According to r2SCAN+rVV10, Sc/F co-substituted polar orthorhombic ZrO2, Sc at 6.25% of the cation sublattice and F at 3.12% of the anion sublattice (stress-free, Zr30Sc2O62F2 SQS supercell, one configuration) has a mean strain-clamped static permittivity, electronic plus ionic of 24.2, an εa at fixed strain (static, long axis) of 20.8, a low-frequency dielectric constant along [010], clamped cell of 25.6 and a polar-axis (c) static dielectric constant, strain-clamped of 26.1.